First-principles data

Task: estimate the r2SCAN result for trigonal ordered Ga0.125Al0.875Sb (P3m1).
Answer: effective mass of electrons 0.12 m_e

Task: estimate the HSEsol result for orthorhombic LiBaSrCuO4 (Pmmm).
Answer: effective mass of electrons 1.22 m_e

Q: What does r2SCAN give for K2YBiTe4 (P2/m) (remark: doubtful)?
A: The effective mass of electrons is 0.25 m_e.

Task: estimate the r2SCAN result for Cs2AgBiBr6 (Fm-3m) (at 1 GPa).
Answer: effective mass of electrons 0.29 m_e

Q: What does r2SCAN give for triclinic Mg3Zn3S2Se2Te2 (P1)?
A: The effective mass of electrons is 0.19 m_e.

Task: estimate the r2SCAN+D3(BJ)-ATM result for tetragonal ScTaO4 (I41/a).
Answer: effective mass of electrons 1.65 m_e

Q: What does r2SCAN give for tetragonal Ge3Si11 (I-4m2) (remark: doubtful)?
A: The effective mass of electrons is 0.28 m_e.

Task: estimate the optB88-vdW result for rhombohedral Ba2PCl (R-3m).
Answer: effective mass of electrons 0.48 m_e

Q: What does TASK give for rhombohedral YHBrI (R3m)?
A: The effective mass of electrons is 1.31 m_e.

Task: estimate the r2SCAN result for rhombohedral Na2InSbBr6 (R3).
Answer: effective mass of electrons 0.97 m_e

Task: estimate the GAM result for InGaScP3 (P63mc) (remark: doubtful).
Answer: effective mass of electrons 0.64 m_e

Q: What does revTPSS give for BeGeN2 (I-42d)?
A: The effective mass of electrons is 0.36 m_e.

Q: What does PBEsol give for TiAuAl (F-43m)?
A: The effective mass of electrons is 0.59 m_e.

Q: What does r2SCAN give for monoclinic ordered Rb0.5K0.5O (C2/c)?
A: The effective mass of electrons is 1.01 m_e.

Q: What does mBEEF give for rhombohedral BaCaBiSbO6 (R3)?
A: The effective mass of electrons is 0.45 m_e.

Task: estimate the r2SCAN result for rhombohedral CsKYInCl6 (R3).
Answer: effective mass of electrons 1.08 m_e

Task: estimate the r2SCAN result for rhombohedral RbTaN2 (R-3m).
Answer: effective mass of electrons 0.47 m_e

Task: estimate the rev-vdW-DF2 result for monoclinic PtSeBr2 (P21/m).
Answer: effective mass of electrons 0.43 m_e

Q: What does LDA give for triclinic K2Bi2O5 (P1)?
A: The effective mass of electrons is 2.14 m_e.

Q: What does r2SCAN give for monoclinic Na2Li2SnO4 (C2/m)?
A: The effective mass of electrons is 0.40 m_e.

Task: estimate the HSE03 result for orthorhombic Al3GaPAsSb2 (Amm2).
Answer: effective mass of electrons 0.14 m_e

Task: estimate the PBEsol result for trigonal GaSc2In3N6 (P3m1).
Answer: effective mass of electrons 0.17 m_e

Task: estimate the HSE06+D3(BJ) result for monoclinic InBiS3 (C2/m).
Answer: effective mass of electrons 0.35 m_e

Task: estimate the r2SCAN+D3(BJ) result for monoclinic TaNb2S6H3 (Cm) (remark: doubtful).
Answer: effective mass of electrons 1.01 m_e